AuNi3Pt2 (space group P4/mmm) by r2SCAN meta-GGA → volume-normalized absorption cross section of a small nanosphere in water (400–700 nm) 16 μm²/μm³, volume-normalized absorption cross section of a small nanosphere in water (700–1350 nm) 3.1 μm²/μm³
HfNi9Si2 (space group P4/mmm) by r2SCAN meta-GGA → volume-normalized absorption cross section of a small nanosphere in water (400–700 nm) 15 μm²/μm³, volume-normalized absorption cross section of a small nanosphere in water (700–1350 nm) 2.7 μm²/μm³
Mo4Nb5Ta (space group P4/mmm) by r2SCAN meta-GGA → volume-normalized absorption cross section of a small nanosphere in water (400–700 nm) 12 μm²/μm³, volume-normalized absorption cross section of a small nanosphere in water (700–1350 nm) 4.0 μm²/μm³
Cu2TiZn (space group Fm-3m) by r2SCAN meta-GGA → volume-normalized absorption cross section of a small nanosphere in water (400–700 nm) 17 μm²/μm³, volume-normalized absorption cross section of a small nanosphere in water (700–1350 nm) 6.6 μm²/μm³
O6PdSr2Y (space group Fm-3m) by r2SCAN meta-GGA → volume-normalized absorption cross section of a small nanosphere in water (400–700 nm) 1.3 μm²/μm³, volume-normalized absorption cross section of a small nanosphere in water (700–1350 nm) 3.1 μm²/μm³
β-Ta (space group P-42_1m) by r2SCAN meta-GGA → volume-normalized absorption cross section of a small nanosphere in water (400–700 nm) 12 μm²/μm³, volume-normalized absorption cross section of a small nanosphere in water (700–1350 nm) 3.6 μm²/μm³
Al3CuPt4 (space group I4/mmm) by r2SCAN meta-GGA → volume-normalized absorption cross section of a small nanosphere in water (400–700 nm) 17 μm²/μm³, volume-normalized absorption cross section of a small nanosphere in water (700–1350 nm) 5.7 μm²/μm³
AsMgPd3 (space group C2/m) by r2SCAN meta-GGA → volume-normalized absorption cross section of a small nanosphere in water (400–700 nm) 19 μm²/μm³, volume-normalized absorption cross section of a small nanosphere in water (700–1350 nm) 4.6 μm²/μm³
Zr3TaN4 (space group R-3m) by r2SCAN meta-GGA → volume-normalized absorption cross section of a small nanosphere in water (400–700 nm) 46 μm²/μm³, volume-normalized absorption cross section of a small nanosphere in water (700–1350 nm) 0.73 μm²/μm³
Co2Sb3Te (space group Pm) by r2SCAN meta-GGA → volume-normalized absorption cross section of a small nanosphere in water (400–700 nm) 7.7 μm²/μm³, volume-normalized absorption cross section of a small nanosphere in water (700–1350 nm) 2.9 μm²/μm³
LaRh3Ge2 (space group P6/mmm) by r2SCAN meta-GGA → volume-normalized absorption cross section of a small nanosphere in water (400–700 nm) 18 μm²/μm³, volume-normalized absorption cross section of a small nanosphere in water (700–1350 nm) 4.4 μm²/μm³
Rh3Sn (space group I4/mmm) by r2SCAN meta-GGA → volume-normalized absorption cross section of a small nanosphere in water (400–700 nm) 11 μm²/μm³, volume-normalized absorption cross section of a small nanosphere in water (700–1350 nm) 3.1 μm²/μm³
Mg2Ni (space group I4/mcm) by r2SCAN meta-GGA → volume-normalized absorption cross section of a small nanosphere in water (400–700 nm) 15 μm²/μm³, volume-normalized absorption cross section of a small nanosphere in water (700–1350 nm) 5.6 μm²/μm³
La2Pd4Sb3P (space group P-4m2) by r2SCAN meta-GGA → volume-normalized absorption cross section of a small nanosphere in water (400–700 nm) 18 μm²/μm³, volume-normalized absorption cross section of a small nanosphere in water (700–1350 nm) 8.1 μm²/μm³
AgIn7Mg4 (space group C2/m) by r2SCAN meta-GGA → volume-normalized absorption cross section of a small nanosphere in water (400–700 nm) 4.6 μm²/μm³, volume-normalized absorption cross section of a small nanosphere in water (700–1350 nm) 1.5 μm²/μm³
Ga4IrLa2Rh3 (space group P-4m2) by r2SCAN meta-GGA → volume-normalized absorption cross section of a small nanosphere in water (400–700 nm) 16 μm²/μm³, volume-normalized absorption cross section of a small nanosphere in water (700–1350 nm) 5.1 μm²/μm³
NiTaTe5 (space group Cmcm) by r2SCAN+rVV10 → volume-normalized absorption cross section of a small nanosphere in water (400–700 nm) 16 μm²/μm³, volume-normalized absorption cross section of a small nanosphere in water (700–1350 nm) 5.8 μm²/μm³
Ag2CuSSe3Sn (space group Cm) by r2SCAN+rVV10 → volume-normalized absorption cross section of a small nanosphere in water (400–700 nm) 11 μm²/μm³, volume-normalized absorption cross section of a small nanosphere in water (700–1350 nm) 12 μm²/μm³
CaLaCu2Si2 (space group P-3m1) by r2SCAN meta-GGA → volume-normalized absorption cross section of a small nanosphere in water (400–700 nm) 24 μm²/μm³, volume-normalized absorption cross section of a small nanosphere in water (700–1350 nm) 6.4 μm²/μm³
Ca2Ga3Pd (space group Fmmm) by r2SCAN meta-GGA → volume-normalized absorption cross section of a small nanosphere in water (400–700 nm) 27 μm²/μm³, volume-normalized absorption cross section of a small nanosphere in water (700–1350 nm) 5.6 μm²/μm³
BiCoO6Pt (space group P-31c) by r2SCAN+U → volume-normalized absorption cross section of a small nanosphere in water (400–700 nm) 11 μm²/μm³, volume-normalized absorption cross section of a small nanosphere in water (700–1350 nm) 15 μm²/μm³
AsNiTa4 (space group I422) by r2SCAN meta-GGA → volume-normalized absorption cross section of a small nanosphere in water (400–700 nm) 12 μm²/μm³, volume-normalized absorption cross section of a small nanosphere in water (700–1350 nm) 4.5 μm²/μm³
Ba2Pd5B4 (space group C2/m) by r2SCAN meta-GGA → volume-normalized absorption cross section of a small nanosphere in water (400–700 nm) 15 μm²/μm³, volume-normalized absorption cross section of a small nanosphere in water (700–1350 nm) 7.4 μm²/μm³
Bi2ZnF11 (space group Ibam) by r2SCAN meta-GGA → volume-normalized absorption cross section of a small nanosphere in water (400–700 nm) 5.7 μm²/μm³, volume-normalized absorption cross section of a small nanosphere in water (700–1350 nm) 17 μm²/μm³
Rh5Sb2Y (space group Immm) by r2SCAN meta-GGA → volume-normalized absorption cross section of a small nanosphere in water (400–700 nm) 17 μm²/μm³, volume-normalized absorption cross section of a small nanosphere in water (700–1350 nm) 4.3 μm²/μm³
Rh4SbSn3 (space group Pm) by r2SCAN meta-GGA → volume-normalized absorption cross section of a small nanosphere in water (400–700 nm) 16 μm²/μm³, volume-normalized absorption cross section of a small nanosphere in water (700–1350 nm) 4.3 μm²/μm³
RuSnZr (space group P-62m) by r2SCAN meta-GGA → volume-normalized absorption cross section of a small nanosphere in water (400–700 nm) 7.7 μm²/μm³, volume-normalized absorption cross section of a small nanosphere in water (700–1350 nm) 2.5 μm²/μm³
CaMg2Pd (space group Cmcm) by r2SCAN meta-GGA → volume-normalized absorption cross section of a small nanosphere in water (400–700 nm) 34 μm²/μm³, volume-normalized absorption cross section of a small nanosphere in water (700–1350 nm) 3.1 μm²/μm³
Ca2Au3Ga5 (space group Ibam) by r2SCAN meta-GGA → volume-normalized absorption cross section of a small nanosphere in water (400–700 nm) 22 μm²/μm³, volume-normalized absorption cross section of a small nanosphere in water (700–1350 nm) 4.5 μm²/μm³
NbSV2 (space group Cmcm) by r2SCAN meta-GGA → volume-normalized absorption cross section of a small nanosphere in water (400–700 nm) 11 μm²/μm³, volume-normalized absorption cross section of a small nanosphere in water (700–1350 nm) 4.1 μm²/μm³
Al9Ba3Cu2 (space group Immm) by r2SCAN meta-GGA → volume-normalized absorption cross section of a small nanosphere in water (400–700 nm) 14 μm²/μm³, volume-normalized absorption cross section of a small nanosphere in water (700–1350 nm) 5.0 μm²/μm³
Al3CoCu2 (space group P4/mmm) by r2SCAN meta-GGA → volume-normalized absorption cross section of a small nanosphere in water (400–700 nm) 13 μm²/μm³, volume-normalized absorption cross section of a small nanosphere in water (700–1350 nm) 5.5 μm²/μm³